First-principles data

* NaLiHg2F6 (R-3, rhombohedral): DFT (r2SCAN) electron band mass 0.55 m_0
* PbZn2F6 (P-31m): DFT (r2SCAN) electron band mass 0.59 m_0
* RbPbCuS2 (P2/c, monoclinic): r2SCAN+rVV10 electron band mass 0.41 m_0
* Mn2HfSe6 (C2/m, monoclinic): r2SCAN+rVV10 electron band mass 2.30 m_0
* Cs2WI2Cl4 (I4/mmm, tetragonal): r2SCAN+U+rVV10 electron band mass 4.70 m_0
* PrNd2Pm3N6 (C2/m, monoclinic): DFT (r2SCAN) electron band mass 0.12 m_0
* Ca3AsN (Pm-3m, cubic): DFT (r2SCAN) electron band mass 0.37 m_0
* Sr2NpO4 (Pbam, orthorhombic): DFT (r2SCAN) electron band mass 5.80 m_0
* TiVO4 (C2, monoclinic): r2SCAN+U electron band mass 2.10 m_0
* Yb2(CN2)3 (R-3c, rhombohedral): DFT (r2SCAN) electron band mass 28.00 m_0
* sodium thiophosphate (I-43m, cubic): DFT (r2SCAN) electron band mass 0.63 m_0
* NaCaBeCl5 (C2/c, monoclinic): r2SCAN+rVV10 electron band mass 0.48 m_0
* RbKAgBi (Amm2, orthorhombic): r2SCAN+rVV10 electron band mass 0.23 m_0
* CaZn3O4 (Cm, monoclinic): DFT (r2SCAN) electron band mass 0.27 m_0
* C26H29HgNO3 (P1, triclinic): r2SCAN+rVV10 electron band mass 2.00 m_0
* Rb2PrSmSe4 (P2/m, monoclinic): r2SCAN+rVV10 electron band mass 0.56 m_0
* SrCaSi (P4/nmm, tetragonal): DFT (r2SCAN) electron band mass 0.61 m_0
* HfZr2Au4Sn4 (I-42m, tetragonal): DFT (r2SCAN) electron band mass 0.62 m_0
* Li3RaAs2 (C2/m, monoclinic): DFT (r2SCAN) electron band mass 0.63 m_0
* RbNa2As (Pmmn): r2SCAN+rVV10 electron band mass 0.13 m_0
* Gd3CoAlS7 (P63, hexagonal): DFT (r2SCAN) electron band mass 9.30 m_0
* CsKCo2Br8 (P-1): r2SCAN+U+rVV10 electron band mass 9.20 m_0
* W3MoSe4S4 (P3m1, trigonal): r2SCAN+rVV10 electron band mass 0.44 m_0
* BaSnH2Cl8 (P-1, triclinic): r2SCAN+rVV10 electron band mass 0.99 m_0
* Rb4SrU3S12 (Im-3m, cubic): r2SCAN+rVV10 electron band mass 5.10 m_0
* U2(PO4)3 (Cc): r2SCAN+U electron band mass 4.10 m_0
* nickel metavanadate (C2/m, monoclinic): r2SCAN+U electron band mass 5.00 m_0
* CsLiNd2S4 (Cmcm): r2SCAN+rVV10 electron band mass 0.58 m_0
* C7H7N3 (Pca21): r2SCAN+rVV10 electron band mass 1.80 m_0
* Na2Ga2GeS6 (Fdd2, orthorhombic): DFT (r2SCAN) electron band mass 1.10 m_0
* CsIBr4 (C2/c, monoclinic): r2SCAN+rVV10 electron band mass 2.70 m_0
* InIrBr6 (C2, monoclinic): r2SCAN+rVV10 electron band mass 2.00 m_0